Compound  Case  Functional  Remark  Drift-momentum loss fraction 1 − p on electron scattering (specular = 0)  Direction-averaged (ρ − ρ_bulk)·d per surface of a thick film [μΩ cm nm]  Thickness-normalised excess resistivity Δρ·d for one surface of a thick film, current in the [1-10] direction [μΩ cm nm]  Thickness-normalised excess resistivity Δρ·d for one surface of a thick film, current in the [001] direction [μΩ cm nm]
fluorite PtAl2(110) with 8.1 O atoms per nm², deposited at random and annealed  mean over 2 configurations, 148 Å² surface unit cell  r²SCAN + Boltzmann transport  this method missed its lab check on pure metals  0.852  12.38  11.36  13.41